Simulation summary

PBE0-D3(BJ)//ωB97X-D3(BJ) predicts that the gas-phase dissociation Ru(C4H6) → Ru + 1,3-C4H6 (ligand: butadiene) (remark: not checked against measurements; an atom's spin-orbit lowering may be too small) has a bond dissociation energy at 0 K of 2.26 eV. r2SCAN-D4//ωB97X-D3(BJ) predicts that the gas-phase dissociative ionization e⁻ + TiCpBr3 → TiBr3⁺ + Cp + 2 e⁻ (remark: not checked against measurements) has a thermochemical threshold energy at 0 K of 11.60 eV. binary-encounter-Bethe (BEB) theory on Hartree-Fock orbitals with an ωB97M-V threshold predicts that gaseous GeEt2Cl2 (name: dichlorodiethylgermane) (remark: not checked against measurements) has an electron-impact ionization rate coefficient (Maxwellian electrons, kT = 2 eV) of 3e-16 m³/s, an electron-impact ionization rate coefficient (Maxwellian electrons, kT = 3 eV) of 3e-15 m³/s, an electron-impact ionization rate coefficient (Maxwellian electrons, kT = 5 eV) of 2.3e-14 m³/s and an electron-impact ionization rate coefficient (Maxwellian electrons, kT = 10 eV) of 1.3e-13 m³/s. PBEsol ΔSCF on HSE06+D3(BJ) geometries predicts that an O atom (bonded to 3 Hf at 1.96 to 2.19 Å; 2.3 Å from the defect's centre; 1.7 Å into the amorphous HfO2 from the interface) at an O vacancy (charge +2; 2.1 Å into the amorphous HfO2 from the interface) in a stack of amorphous HfO2 on monolayer MoS2 (remark: atoms' shifts narrowly missed their lab check; one small model of the interface) has a core-level O 1s binding-energy shift (relative to the mean line inside the amorphous HfO2 without the defect) of 0.90 eV, an initial-state part of the O 1s shift (relative to the mean line inside the amorphous HfO2 without the defect) of 0.90 eV and a final-state (screening) part of the O 1s shift (relative to the mean line inside the amorphous HfO2 without the defect) of 0.00 eV. RPBE-D3//r2SCAN+rVV10 predicts that O2 adsorbed on amorphous Si3N4 with 4.3 NH2 and 4.3 NH per nm² (coverage 0.86 per nm², reacted: split into O (on N) and O (on Si), 1 O-O bond opened) (remark: not checked against measurements; one small patch, and a learned potential made the glass; the surface is metastable, as it has a lower form; other products may be lower) has a reactive adsorption energy from the gas (negative if exothermic) of -0.20 eV. LAK on r2SCAN geometries predicts that an O vacancy holding one H (charge 0; as H on metal; the missing O was bonded to 2 In and 1 Zn; nearest metals In at 2.0 Å, In at 2.0 Å, Zn at 3.0 Å, Zn at 3.3 Å and In at 3.7 Å) in amorphous In-Zn oxide (In:Zn = 2:1) (remark: not checked against measurements; a learned potential made the glass; it may ionize in a larger cell; this form is never the stable one in HSE06) has a standard deviation of the whole ESR pattern from In, Ga and H hyperfine splittings of 474.9 mT, a standard deviation of the whole ESR pattern from In, Ga and H hyperfine splittings (without the nucleus that adds most) of 30.7 mT and a participation ratio of the spin (as a share of a cell of about 170 atoms) of 0.033. binary-encounter-Bethe (BEB) theory on Hartree-Fock orbitals with an ωB97M-V threshold predicts that gaseous Ru(CO)2 (name: dicarbonylruthenium) (remark: not checked against measurements; Hartree-Fock's electronic state may differ from DFT's) has an electron-impact ionization rate coefficient (Maxwellian electrons, kT = 2 eV) of 7e-16 m³/s, an electron-impact ionization rate coefficient (Maxwellian electrons, kT = 3 eV) of 3.9e-15 m³/s, an electron-impact ionization rate coefficient (Maxwellian electrons, kT = 5 eV) of 1.9e-14 m³/s and an electron-impact ionization rate coefficient (Maxwellian electrons, kT = 10 eV) of 8.4e-14 m³/s. rev-vdW-DF2//r2SCAN+rVV10 gives the reaction SiH2Cl2(g) → SiHCl2* + H* (dissociative adsorption) at two neighbouring top atoms (bare C and bare C) on otherwise H-covered 4H-SiC(000-1) (0.98 nm² cell) (remark: r2SCAN+rVV10 missed its lab check on barriers; a spin crossing wasn't calculated; its electronic state is in doubt) an activation barrier (from the adsorbed state) of 0.08 eV, a transition-state energy (relative to the separated reactants) of -0.31 eV, a reverse barrier of 4.21 eV and an overall barrier (largest rise from any state to a later one) of 0.08 eV.